Calculated properties

Y2CoAgC (space group P4/mmm)
functional: r²SCAN
mean Bader charge (Y): 1.70 e
mean Bader charge (Co): -0.27 e
mean Bader charge (Ag): -1.42 e
mean Bader charge (C): -1.71 e

CsKHgF6 (space group P3m1)
functional: r²SCAN
mean Bader charge (Cs): 0.95 e
mean Bader charge (K): 0.93 e
mean Bader charge (Hg): 1.78 e
mean Bader charge (F): -0.61 e

LaCl2F (space group C2/c)
functional: r²SCAN
mean Bader charge (La): 2.25 e
mean Bader charge (Cl): -0.74 e
mean Bader charge (F): -0.78 e

GeSe (space group I4/m)
functional: r²SCAN+rVV10
mean Bader charge (Ge): 0.66 e
mean Bader charge (Se): -0.66 e

LiYRuH6 (space group F-43m)
functional: r²SCAN
mean Bader charge (Li): 0.90 e
mean Bader charge (Y): 1.99 e
mean Bader charge (Ru): -0.08 e
mean Bader charge (H): -0.47 e

Chevrel phase HoMo6Se8
functional: r²SCAN
mean Bader charge (Ho): 1.93 e
mean Bader charge (Mo): 0.82 e
mean Bader charge (Se): -0.85 e

ordered Mg0.5Zn0.5Al3 (space group Amm2)
functional: r²SCAN
mean Bader charge (Mg): 1.55 e
mean Bader charge (Zn): -0.72 e
mean Bader charge (Al): -0.14 e

RbHgPd2F8 (space group P-1)
functional: r²SCAN
mean Bader charge (Rb): 0.93 e
mean Bader charge (Hg): 1.37 e
mean Bader charge (Pd): 1.38 e
mean Bader charge (F): -0.63 e

Mg3InGa12 (space group P4/mmm)
functional: r²SCAN
mean Bader charge (Mg): 1.58 e
mean Bader charge (In): 0.23 e
mean Bader charge (Ga): -0.41 e

IrPSeS3 (space group C2/m)
functional: r²SCAN+rVV10
mean Bader charge (Ir): 0.51 e
mean Bader charge (P): 1.15 e
mean Bader charge (Se): -0.14 e
mean Bader charge (S): -0.50 e

K2BiHCl6 (space group P1)
functional: r²SCAN+rVV10
mean Bader charge (K): 0.87 e
mean Bader charge (Bi): 1.73 e
mean Bader charge (H): 0.43 e
mean Bader charge (Cl): -0.65 e

BaYAl (space group Cmcm)
functional: r²SCAN+rVV10
mean Bader charge (Ba): 0.49 e
mean Bader charge (Y): 1.06 e
mean Bader charge (Al): -1.54 e

BaTe2F10 (space group C2/c)
functional: r²SCAN+rVV10
mean Bader charge (Ba): 1.79 e
mean Bader charge (Te): 2.79 e
mean Bader charge (F): -0.74 e

RbMgFe2Br8 (space group P1)
functional: r²SCAN+U+rVV10
mean Bader charge (Rb): 0.88 e
mean Bader charge (Mg): 1.71 e
mean Bader charge (Fe): 1.31 e
mean Bader charge (Br): -0.65 e

Sr2BiCmO6 (space group P21/c)
functional: r²SCAN
mean Bader charge (Sr): 1.62 e
mean Bader charge (Bi): 2.54 e
mean Bader charge (Cm): 2.10 e
mean Bader charge (O): -1.31 e

MnCu8Zn6 (space group R-3)
functional: r²SCAN
mean Bader charge (Mn): 0.53 e
mean Bader charge (Cu): -0.12 e
mean Bader charge (Zn): 0.08 e